Calculated properties

r²SCAN+D4 run on Ga3NAs2 (space group Imm2), (100) surface, 3.7 Å film finished: theoretical band gap = 2.3 eV
GGA-PBE run on InGaZnO4 (space group R3m) finished: formation energy = -1.6 eV per atom
LDA run on manganese cobalt phosphide (MnCoP) (space group Pnma, No. 62), (010) slab, 5.1-Å-thick slab finished: net magnetic moment = 1.0 μB per atom
r²SCAN run on hafnium zirconium oxide (Hf₃ZrO₈) (space group Pmm2, No. 25), neutral Hf vacancy defect (Vac(Hf)) (site 2 of 2), vs. pure elements, 24 atoms/cell finished: formation energy = 17.1 eV